Computed values

VNbP2 (Pmc2_1) (on the lattice of VWP2) was studied in r²SCAN, where its electron-phonon interaction constant lambda equals 0.276 and its electronic mean free path at T = 300 K equals 5.481 nm.

Within r²SCAN, Rh7Ga (Fm-3m) is found to have an electron-phonon interaction constant lambda of 0.390 and an electronic mean free path at T = 300 K of 6.470 nm.

Within PBEsol, Mg2LuAg (F-43m) (on the lattice of Mg2LaAg) is found to have an electron-phonon interaction constant lambda of 0.532 and an electronic mean free path at T = 300 K of 5.775 nm.

V5In (Cmmm) was studied in PBEsol, where its electron-phonon interaction constant lambda equals 0.446 and its electronic mean free path at T = 300 K equals 3.201 nm.